PET-OMat-S+D3(BJ) (machine-learned potential) run on BiSbTeSe2 [R3m] finished: shear modulus (Hill average) = 17.07 GPa, Young's modulus (Hill average) = 43.73 GPa, elastic constant C11 = 73.83 GPa, elastic constant C12 = 25.74 GPa, elastic constant C13 = 25.05 GPa, elastic constant C33 = 30.95 GPa
PBE run on N1 Ti1, (110) facet, 7.5 Å film finished: work function = 3.08 eV; vs measured: N1 Ti1 (Fm-3m): work function 4.5 eV
HSE06@PBE run on Be4 Mg2 N1 P3 [Cm, no. 8], (010) facet, 7.0 Å film finished: electron affinity = 3.11 eV
r2SCAN run on ordered Sn0.2Ge0.8 [C2/m, no. 12], (100) facet, 12.1 Å film, hydrogen-capped finished: computed smallest direct gap = 0.695 eV
PBEsol run on Cd1 Mg1 O3 Zn1 [Cm, no. 8] finished: hole mass (harmonic mean over directions) = 0.623 m_e, energy of mixing from MgZn2O3 and MgCd2O3 in the Cm structure = 5.872 meV/atom
PET-OMat-S (machine-learned potential) run on Hf1 Sc1 Si1 [P63/mmc, no. 194], (10-10) facet, 8.1 Å film finished: surface energy = 1.50 J/m²
SevenNet-l3i5 (machine-learned potential) run on Al10 As12 Ga1 In1 [Amm2, no. 38] finished: longitudinal speed of sound in a polycrystal = 5.166 km/s, transverse speed of sound in a polycrystal = 2.804 km/s, elastic Debye temperature = 322.4 K
PBEsol run on Ge1 La1 Pt1 [I41md, no. 109], (110) facet, 7.5 Å film finished: mean distance to the nearest neighbour = 2.643 Å, distance between the film's outermost nuclei = 5.989 Å, shortest distance between two atoms = 2.417 Å
PBE+D3(BJ) run on Hf1 S4 V1 [P2/m, no. 10] finished: mean spacing of the layers = 5.583 Å
PBE run on costibite (CoSbS), (010) facet, 9.7 Å film finished: work function = 4.30 eV
r2SCAN run on B2 CoFe [Pm-3m], (110) surface, 6.0 Å film (remark: doubtful: it includes the strain energy of another functional's geometry) finished: surface energy = 2.68 J/m²
LDA run on Mn1 Rh1 [Pm-3m, no. 221], (110) facet, 12.5 Å film finished: density of states within about 0.2 eV of the Fermi level = 1.092 states/eV per atom, spin polarisation near the Fermi level = 35.01 %, largest spin moment on one atom = 3.463 μB